## Mn2VGe (I4/mmm)
DFT-r2SCAN results
shear modulus of elasticity: 65 GPa
Young's modulus E: 155 GPa

## CaAg2SnS4 (P-42m)
DFT-r2SCAN results
shear modulus of elasticity: 11 GPa
Young's modulus E: 30 GPa

## hexagonal zirconium monoxide (P-62m)
DFT-r2SCAN results
shear modulus of elasticity: 127 GPa
Young's modulus E: 316 GPa

## CuCdGaS3 (Cm)
DFT-r2SCAN results
shear modulus of elasticity: 28 GPa
Young's modulus E: 74 GPa

## BaSr5O6 (C2/m)
DFT-r2SCAN results
shear modulus of elasticity: 54 GPa
Young's modulus E: 135 GPa

## MnFeGa (Pnma)
DFT-r2SCAN results
shear modulus of elasticity: 70 GPa
Young's modulus E: 177 GPa

## CuGa3P2Se2 (P-4m2)
r²SCAN+rVV10 results
shear modulus of elasticity: 42 GPa
Young's modulus E: 108 GPa

## YMoN3 (C2/c)
DFT-r2SCAN results
shear modulus of elasticity: 43 GPa
Young's modulus E: 105 GPa

## Sr4Bi2O (I4/mmm)
r²SCAN+rVV10 results
shear modulus of elasticity: 29.5 GPa
Young's modulus E: 72.1 GPa

## Y3Ni3Ga8 (Cm)
DFT-PBEsol results
shear modulus of elasticity: 51 GPa
Young's modulus E: 130 GPa

## zinc blende ZnTe, nonmagnetic calculation
DFT-r2SCAN results
shear modulus of elasticity: 25.2 GPa
Young's modulus E: 64.7 GPa
expt.: ZnTe (F-43m): shear modulus 23.5 GPa, Young's modulus 60 GPa (polycrystal, 298 K)

## Hf3GaN (Pm-3m)
DFT-r2SCAN results
shear modulus of elasticity: 16.4 GPa
Young's modulus E: 47.7 GPa